DFT results

MgRuIrSi [F-43m]
functional: r2SCAN meta-GGA
CIELAB lightness L*: 67
color coordinate a*: -5
b* coordinate in CIELAB colour space: -7
chroma in the CIE L*a*b* colour space: 9

trigonal LaAgZnAs2 [P3m1]
functional: r2SCAN meta-GGA
occupied Zn 3d band center relative to the valence band maximum: -7.62 eV
arsenic 4s occupation number per atom: 1.6
occupied As 4s band center relative to the valence band maximum: -11.09 eV
arsenic 4p occupation number per atom: 4.2
occupied As 4p band center relative to the valence band maximum: -2.85 eV

hexagonal LiLuSn [P6_3mc]
functional: r2SCAN meta-GGA
DOS at the Fermi level (SOC included): 0.17 per eV per atom

TlIn2PuI6 [R3]
functional: r2SCAN+rVV10 shifted to the HSE06 gap
static refractive index n(0): 2.16
high-frequency dielectric constant: 4.67
real refractive index (589 nm): 2.35
long-wavelength refractive-index anisotropy: 0.064
birefringence (λ = 589 nm): 0.154
lowest photon energy with direct absorption coefficient α_dir ≥ 1 μm⁻¹: 2.16 eV

tetragonal MgHf2Co2Ir2Al [P-4m2]
functional: r2SCAN meta-GGA
rigidity modulus: 83.2 GPa
Young's modulus E: 216 GPa
Poisson ratio: 0.30
calculated density: 12.5 g/cm^3
bulk modulus B: 177 GPa
Ranganathan–Ostoja-Starzewski anisotropy index: 0.32

Cu3VO4 [I-42m]
functional: r2SCAN meta-GGA
calculated density: 5.53 g/cm^3

tetragonal Zr2Pd2InSb [I-42d]
functional: r2SCAN+SOC
hole-band spin splitting: 0.00 meV
spin splitting Δ_CB: 4 meV
conduction band spin splitting parameter α_c: 0.20 eV Å

orthorhombic Ca3Cu4 [Cmcm]
functional: r2SCAN meta-GGA
elastic constant C44: 20.7 GPa
elastic constant C55: 31.4 GPa
elastic constant C66: 21.3 GPa